We ran RPBE//r²SCAN+rVV10 on the reaction O-H* + SiMe3(NHSiMe3) + H2O → O-SiMe3* + SiMe3(NH2) + H2O (first ligand exchange) on α-cristobalite SiO2(101) with a single-silanol surface concentration of 4.9 × 10¹⁴ cm⁻² (lateral cell size 1.63 nm²) (remark: not checked against measurements) and found that its pre-reaction co-adsorption energy of both molecules, negative if bound is -0.07 eV, its reaction energy from separated reactants to separated products is -0.53 eV, its reaction energy from separated reactants to separated products at the most favorable site found is -0.50 eV, its reaction energy ΔE from non-interacting reactants to adsorbed products, desorption not included is -0.82 eV and its joint desorption energy of the two gaseous products is 0.29 eV. We ran RPBE//r²SCAN+rVV10 on the etch step (*N)2(*NH)Si(OH) + H2O(g) + H2O(g) → (*N)2Si(OH)2···*NH2 + H2O(g) (H2O adding across the Si-N back bond (to *NH), with a second H2O as the proton's relay) on (0001) surface of β-Si3N4 terminated by OH (6.0 nm⁻²) and NH (6.0 nm⁻²) (1.50 nm² slab model) (remark: not checked against measurements; the surface is metastable, as it has a lower form) and found that its ΔE_ads of the co-adsorbed reactant pair (negative if favorable) is -0.51 eV, its reaction energy from separated reactants to separated products is 1.62 eV, its reaction energy from separated reactants to separated products at the most favorable site found is 1.66 eV, its adsorbed product complex energy with respect to the isolated reactants is 1.44 eV and its energy required to desorb the volatile reaction product is 0.18 eV.